First-principles data

crystal & space group & case & functional & remark & result & lab value \\
\hline
ordered Zn$_{0.25}$Cd$_{0.75}$Se$_{0.25}$Te$_{0.75}$ & R3m, no. 160 & - & DFT-PBEsol & - & lowest Γ-point phonon frequency excluding acoustic modes (imaginary reported as negative) 24.09 cm-1 & - \\
Li$_{2}$PbCl$_{4}$ & C2/m, no. 12 & - & DFT-PBEsol & - & lowest Γ-point phonon frequency excluding acoustic modes (imaginary reported as negative) 35.40 cm-1; orientationally averaged electronic relative permittivity ε$_{r}$,∞ 3.254; directionally averaged long-wavelength refractive index 1.804 & - \\
Sb$_{4}$AlNAs$_{4}$ & I$\bar{4}$, no. 82 & +1% uniaxial strain along [110] & DFT (LDA) & - & lowest Γ-point phonon frequency excluding acoustic modes (imaginary reported as negative) 52.28 cm-1 & - \\
SrCa$_{2}$Zn & P4/mmm, no. 123 & - & HSE12s & - & lowest Γ-point phonon frequency excluding acoustic modes (imaginary reported as negative) 56.96 cm-1 & - \\
ordered LaAl$_{0.25}$Ga$_{0.75}$ & Cm, no. 8 & -1% biaxial strain in the (001) plane & CHGNet 0.3.0 (machine-learned potential) & doubtful: it relaxed to a cell whose proportions differ from the given one's by over 8% & lowest Γ-point phonon frequency excluding acoustic modes (imaginary reported as negative) 35.15 cm-1 & - \\
IrRhZnAl & F$\bar{4}$3m, no. 216 & -1.6% biaxial strain in the (110) plane & DFT-r2SCAN & - & lowest Γ-point phonon frequency excluding acoustic modes (imaginary reported as negative) 180.4 cm-1 & - \\
calcium ferrite-type CaAl$_{2}$O$_{4}$ & - & - & DFT-r2SCAN & - & lowest Γ-point phonon frequency excluding acoustic modes (imaginary reported as negative) 146.7 cm-1; orientationally averaged electronic relative permittivity ε$_{r}$,∞ 3.336; directionally averaged long-wavelength refractive index 1.827 & CaAl2O4 (P21/c): refractive index = 1.643 (at 589 nm) \\
In$_{3}$GaNSb$_{3}$ & Pm, no. 6 & - & DFT-PBEsol & - & lowest Γ-point phonon frequency excluding acoustic modes (imaginary reported as negative) 19.10 cm-1 & - \\
Y$_{3}$CuAl$_{5}$ & P$\bar{6}$2m, no. 189 & - & PET-MAD-S 1.6 (machine-learned potential) & - & lowest Γ-point phonon frequency excluding acoustic modes (imaginary reported as negative) 112.9 cm-1 & - \\
GeSi$_{5}$C$_{5}$Sn & P3m1, no. 156 & +1.6% biaxial strain in the (0001) plane, other dimensions held & PET-MAD-S 1.6 (machine-learned potential) & - & lowest Γ-point phonon frequency excluding acoustic modes (imaginary reported as negative) 81.45 cm-1 & - \\
CuCNSe & P63mc & - & DFT-PBEsol & doubtful: two programs disagree under PBEsol & lowest Γ-point phonon frequency excluding acoustic modes (imaginary reported as negative) 23.90 cm-1 & - \\
Mg2SiO4 & P-3m1 & +3.6% uniaxial strain along [11-20] & DFT-r2SCAN & - & lowest Γ-point phonon frequency excluding acoustic modes (imaginary reported as negative) 149.7 cm-1; orientationally averaged electronic relative permittivity ε$_{r}$,∞ 2.702; directionally averaged long-wavelength refractive index 1.644 & unstrained Mg2SiO4 (orthorhombic, Pnma): refractive index = 1.65 (at 589 nm) \\